Calculated properties

trigonal W$_{2}$MoVTe$_{8}$ (#156), neutral vacancy on the W sublattice (v$_\text{W}$) (site 1 of 2), cell size N$_{atoms}$ = 36 | r2SCAN (remark: doubtful: the moment doesn't fit the electron count, so bands are partly filled on this k-mesh) | total spin magnetic moment of the cell: 3.341 Bohr magnetons | maximum local spin moment: 1.238 Bohr magnetons
rhombohedral HNiOF (#160), Pd-on-Ni substitution (Pd$_\text{Ni}$), on 1 of 7 sublattice sites | PBEsol (remark: doubtful: the run may have ended in a false, metastable or unconverged electronic or spin state) | total spin magnetic moment of the cell: 10 Bohr magnetons
monoclinic LiInP$_{2}$O$_{7}$ (#4), Mg-on-Li substitution (Mg$_\text{Li}$), on 1 of 6 sublattice sites | MS1 | total spin magnetic moment of the cell: 1 Bohr magnetons | maximum local spin moment: 0.502 Bohr magnetons
Ag2SiS3 (Cmc21), Fe substituting for Si, 1 in 6 | r2SCAN+rVV10 (remark: doubtful: the moment doesn't fit the electron count, so bands are partly filled on this k-mesh) | total spin magnetic moment of the cell: 4.444 Bohr magnetons | maximum local spin moment: 3.490 Bohr magnetons
CaSiO$_{3}$-walstromite, Ta-on-Ca substitution (Ta$_\text{Ca}$) (site 2 of 3), on 1 of 6 sublattice sites | SCAN+rVV10 | total spin magnetic moment of the cell: 3 Bohr magnetons | maximum local spin moment: 1.771 Bohr magnetons
Lu2Si2O7 (C2/m), H substituting for O (site 3 of 3), 1 in 28 | MS1 | total spin magnetic moment of the cell: 1 Bohr magnetons | maximum local spin moment: 0.140 Bohr magnetons
mullite-type Bi$_{2}$Al$_{4}$O$_{9}$, Ge-on-Bi substitution (Ge$_\text{Bi}$), on 1 of 4 sublattice sites | PBEsol+U | total spin magnetic moment of the cell: 1 Bohr magnetons | maximum local spin moment: 0.334 Bohr magnetons
orthorhombic GeSi$_{2}$ (#53), Co-on-Si substitution (Co$_\text{Si}$) (next to 4 Si), on 1 of 16 sublattice sites | CAM-B3LYP (remark: doubtful) | total spin magnetic moment of the cell: 0.500 Bohr magnetons | maximum local spin moment: 0.812 Bohr magnetons
Cs4SSe (R-3m), neutral Cs vacancy (10-fold site), 24-atom cell | PBEsol | total spin magnetic moment of the cell: 1 Bohr magnetons | maximum local spin moment: 0.149 Bohr magnetons
thortveitite-type Sc$_{2}$Ge$_{2}$O$_{7}$ (#12), Cd-on-Sc substitution (Cd$_\text{Sc}$), on 1 of 6 sublattice sites | r2SCAN | total spin magnetic moment of the cell: 1 Bohr magnetons | maximum local spin moment: 0.154 Bohr magnetons
Sr2ZrAlO6 (Fm-3m), Ti substituting for Zr, 1 in 4 | HSEsol (remark: doubtful) | total spin magnetic moment of the cell: 4 Bohr magnetons
K3BiAs6Se12 (P-3), neutral As vacancy, 44-atom cell | PBEsol | total spin magnetic moment of the cell: 1 Bohr magnetons | maximum local spin moment: 0.213 Bohr magnetons
YbNi4Au (F-43m), neutral Yb vacancy, 24-atom cell | r2SCAN (remark: doubtful; 4f moments left out) | total spin magnetic moment of the cell: 9.616 Bohr magnetons
tetragonal LiAgGa$_{2}$S$_{4}$ (#121), Sn-on-Ga substitution (Sn$_\text{Ga}$), on 1 of 8 sublattice sites | PBEsol (remark: doubtful) | total spin magnetic moment of the cell: 0.109 Bohr magnetons | maximum local spin moment: 0.024 Bohr magnetons
beta-YbBO$_{3}$, neutral vacancy on the B sublattice (V$_\text{B}$), cell size N$_{atoms}$ = 40 | mBJ (remark: 4f moments left out) | total spin magnetic moment of the cell: 3 Bohr magnetons | maximum local spin moment: 0.781 Bohr magnetons
tetragonal SrHfO3 (I4/mcm), In substituting for Hf, 1 in 6 | r2SCAN | total spin magnetic moment of the cell: 1 Bohr magnetons | maximum local spin moment: 0.198 Bohr magnetons
RaSnF6 (R-3), neutral Li interstitial, 24-atom cell | EV93 | total spin magnetic moment of the cell: 1.004 Bohr magnetons | maximum local spin moment: 0.479 Bohr magnetons
Sc5GaN6 (Pmmm), C substituting for N (site 2 of 4), 1 in 24 | PBEsol (remark: doubtful) | total spin magnetic moment of the cell: 0.131 Bohr magnetons | maximum local spin moment: 0.042 Bohr magnetons
Si (Ia-3), Mo substituting for Si, 1 in 64 | r2SCAN+rVV10 (remark: doubtful: the moment doesn't fit the electron count, so bands are partly filled on this k-mesh) | total spin magnetic moment of the cell: 1.787 Bohr magnetons | maximum local spin moment: 1.251 Bohr magnetons
L10 PtMn, Ir-on-Pt substitution (Ir$_\text{Pt}$), on 1 of 16 sublattice sites | PBEsol | total spin magnetic moment of the cell: 0.000 Bohr magnetons
tetragonal Ru$_{2}$Ge$_{3}$, Ti-on-Ru substitution (Ti$_\text{Ru}$) (site 1 of 3), on 1 of 16 sublattice sites | PBEsol (remark: doubtful) | total spin magnetic moment of the cell: 0.365 Bohr magnetons | maximum local spin moment: 0.106 Bohr magnetons
rhombohedral Nb$_{2}$WCo$_{8}$Al (#160), Mo-on-W substitution (Mo$_\text{W}$), on 1 of 4 sublattice sites | r2SCAN (remark: doubtful) | total spin magnetic moment of the cell: 52.96 Bohr magnetons
scheelite ScVO$_{4}$, Te-on-vanadium substitution (Te$_\text{V}$), on 1 of 4 sublattice sites | PBEsol | total spin magnetic moment of the cell: 1 Bohr magnetons | maximum local spin moment: 0.289 Bohr magnetons
layered hexagonal MgMoN$_{2}$, Na-on-Mo substitution (Na$_\text{Mo}$), on 1 of 8 sublattice sites | DD-RSH-CAM (remark: doubtful) | total spin magnetic moment of the cell: 0.500 Bohr magnetons | maximum local spin moment: 0.127 Bohr magnetons
YSc5InN7 (Cm), C substituting for N (site 3 of 7), 1 in 28 | r2SCAN+D3(BJ)-ATM (remark: doubtful: the moment doesn't fit the electron count, so bands are partly filled on this k-mesh) | total spin magnetic moment of the cell: 0.667 Bohr magnetons | maximum local spin moment: 0.207 Bohr magnetons
monoclinic Ga$_{8}$N$_{7}$P (#8), neutral vacancy on the Ga sublattice (V$_\text{Ga}$) (site 2 of 6), cell size N$_{atoms}$ = 32 | MS1 | total spin magnetic moment of the cell: 1 Bohr magnetons | maximum local spin moment: 0.268 Bohr magnetons
tetragonal ordered Cs$_{0.5}$Li$_{0.5}$I (#129), neutral vacancy on the I sublattice (V$_\text{I}$) (6-fold site), cell size N$_{atoms}$ = 64 | PBEsol | total spin magnetic moment of the cell: 1 Bohr magnetons | maximum local spin moment: 0.111 Bohr magnetons
rhombohedral Mg$_{2}$IrInO$_{6}$ (#146), Ni-on-Ir substitution (Ni$_\text{Ir}$), on 1 of 4 sublattice sites | PBEsol (remark: not the ground state) | total spin magnetic moment of the cell: 7 Bohr magnetons | maximum local spin moment: 1.013 Bohr magnetons
polar orthorhombic ZrO$_{2}$, Fe-on-Zr substitution (Fe$_\text{Zr}$), on 1 of 8 sublattice sites | PBEsol | total spin magnetic moment of the cell: 4 Bohr magnetons | maximum local spin moment: 2.942 Bohr magnetons
monoclinic Rb$_{2}$KTlI$_{4}$ (#10), neutral vacancy on the Tl sublattice (V$_\text{Tl}$), cell size N$_{atoms}$ = 32 | PBEsol | total spin magnetic moment of the cell: 1 Bohr magnetons | maximum local spin moment: 0.099 Bohr magnetons
In2Ga2AsSb3 (P3m1), Te substituting for As, 1 in 4 | LDA (remark: doubtful) | total spin magnetic moment of the cell: 0.192 Bohr magnetons | maximum local spin moment: 0.048 Bohr magnetons
cubic La$_{2}$Hf$_{3}$O$_{9}$ (#197), In-on-Hf substitution (In$_\text{Hf}$), on 1 of 6 sublattice sites | r2SCAN+D3(BJ)-ATM | total spin magnetic moment of the cell: 1 Bohr magnetons | maximum local spin moment: 0.449 Bohr magnetons